## one adsorbed gold atom at a step with a triangular microfacet (B type) on the (111) surface of palladium
DFT-PBEsol results
remark: the same calculation in r2SCAN+rVV10 missed its lab check on barriers; the program warned about an electronic state
upper-terrace surface diffusion activation energy, hop mechanism: 0.121 eV
migration barrier along the step bottom, by hopping: 0.517 eV
interlayer hopping barrier Ea, upper step edge → lower terrace: 0.523 eV
additional step-edge barrier for hopping down, taken as descent saddle energy minus terrace saddle energy: 0.359 eV
step-descent barrier by exchange, from the upper step edge: 0.432 eV
Ehrlich–Schwoebel barrier for exchange (step-descent saddle energy minus terrace saddle energy): 0.268 eV

## single ruthenium adatom at a B step with a triangular microfacet on Ru(0001), with Ta in every third edge site
RPBE results
remark: the same calculation in r2SCAN+rVV10 missed its lab check on barriers; the added element's arrangement is assumed
upper-terrace surface diffusion activation energy, hop mechanism: 0.717 eV
migration barrier along the step bottom, by hopping: 0.668 eV
interlayer hopping barrier Ea, upper step edge → lower terrace: 0.827 eV
additional step-edge barrier for hopping down, taken as descent saddle energy minus terrace saddle energy: 0.053 eV
step-descent barrier by exchange, from the upper step edge: 0.652 eV
Ehrlich–Schwoebel barrier for exchange (step-descent saddle energy minus terrace saddle energy): -0.122 eV

## a single Ru adatom at a B step (with a triangular microfacet) of Mg(0001)
DFT-PBEsol results
remark: the same calculation in r2SCAN+rVV10 missed its lab check on barriers; the adatom is metastable, as it's lower once it enters or rearranges the surface; it may sink or react before it hops; functionals disagree on its spin
upper-terrace surface diffusion activation energy, hop mechanism: 0.060 eV
migration barrier along the step bottom, by hopping: 0.199 eV
step-descent barrier by exchange, from the upper step edge: 0.060 eV
Ehrlich–Schwoebel barrier for exchange (step-descent saddle energy minus terrace saddle energy): 0.000 eV